Computed values

HSE12 run on tetragonal intermetallic TiNi4Al5 (No. 123), -2% (001) biaxial strain finished: calculated VBM–CBM gap = 0.00 eV
HSE06 run on YZnAl (P63/mmc), on the lattice of YZnSn finished: calculated VBM–CBM gap = 0.00 eV